At the PBE0-D3(BJ)//ωB97X-D3(BJ) level, the gas-phase ion-pair formation e⁻ + GeMe3F → GeMe3⁺ + F⁻ + e⁻ (remark: not checked against measurements) shows a thermochemical onset at 0 K of 8.65 eV. At the B2GP-PLYP-D3(BJ)//ωB97X-D3(BJ) level, the gas-phase dissociative ionization e⁻ + AgS → Ag⁺ + S + 2 e⁻ (remark: not checked against measurements) shows a thermochemical onset at 0 K of 9.77 eV. According to ωB97M-V//ωB97X-D3(BJ), the gas-phase dissociative ionization e⁻ + MoCpH(CO) → MoCpH + CO⁺ + 2 e⁻ (remark: not checked against measurements; a ground state's spin is unsure) has a thermochemical onset at 0 K of 15.89 eV. At the ωB97M-V//ωB97X-D3(BJ) level, the gas-phase reaction e + CF$_3$CHO → CF$_3$CO + H⁺ + 2e (parent molecule: trifluoroacetaldehyde) shows a thermochemical onset at 0 K of 17.35 eV. According to ωB97M-V//ωB97X-D3(BJ), the gas-phase dissociative electron attachment e⁻ + BMe(NH2)2 → B(NH2)2⁻ + CH3 (remark: not checked against measurements) has a thermochemical onset at 0 K of 4.49 eV. At the PBE0-D3(BJ)//ωB97X-D3(BJ) level, the gas-phase dissociative electron attachment e⁻ + HfCp(NMe2)2 → Hf(NMe2)2⁻ + Cp (remark: not checked against measurements) shows a thermochemical onset at 0 K of 4.16 eV. According to PBE0-D3(BJ)//ωB97X-D3(BJ), the gas-phase dissociative ionization e⁻ + ZnEt(NiPr2) → Zn(NiPr2)⁺ + C2H5 + 2 e⁻ (remark: not checked against measurements; a ground state's spin is unsure) has a thermochemical onset at 0 K of 9.71 eV. At the ωB97M-V//ωB97X-D3(BJ) level, the gas-phase dissociative electron attachment e⁻ + Cu(NHMe) → Cu⁻ + NHMe (remark: not checked against measurements) shows a thermochemical onset at 0 K of 1.06 eV. At the CCSD(T)//ωB97X-D3(BJ) level, the electron-attachment-induced fragmentation of vapor-phase SiH$_3$ into SiH$_2$⁻ and neutral H (remark: not checked against measurements) shows a thermochemical onset at 0 K of 1.86 eV. At the PBE0-D3(BJ)//ωB97X-D3(BJ) level, the electron-attachment-induced fragmentation of vapor-phase IrF$_2$Cl into IrF$_2$⁻ and neutral Cl (remark: not checked against measurements) shows a thermochemical onset at 0 K of 0.06 eV. According to B2GP-PLYP-D3(BJ)//ωB97X-D3(BJ), the gas-phase dissociative electron attachment e⁻ + VCl3I → VCl3 + I⁻ (remark: not checked against measurements) has a thermochemical onset at 0 K of -0.75 eV. At the CCSD(T)//ωB97X-D3(BJ) level, the gas-phase EI fragmentation pathway AgCl(NH$_3$) + e⁻ → [AgCl]⁺ + NH$_3$ + 2e⁻ (remark: not checked against measurements) shows a thermochemical onset at 0 K of 11.23 eV.